{"compound": "a-SiO₂ at a surface coverage of 4.1 OH/nm²", "system": "reaction O-H* + O-Y(MeCp)2* → (O)2Y(MeCp)* + MeCpH (later ligand exchange; following O-H* + Y(MeCp)3 → O-Y(MeCp)2* + MeCpH; the grafted Y is bonded to one O and one OH of the surface), cell area 1.45 nm²", "method": "r2SCAN+rVV10", "remark": "one patch of a glass that a learned potential made", "TS bond length of the new H-C bond [Å]": 1.36, "saddle-point distance R(O···H) of the bond broken in the reaction [Å]": 1.31, "Y-C distance at the transition state (a bond that the reaction breaks, shortest of 5) [Å]": 2.68, "Y-C distance at the transition state (a bond that the reaction breaks, longest of 5) [Å]": 2.80, "lower bound on the imaginary frequency of the transition state [cm-1]": 1172}